At the DFT (LDA) level, Ca₂ScRuO₆ (space group #225) (remark: not the ground state; doubtful) shows a volume of 11.7 Å³ per atom.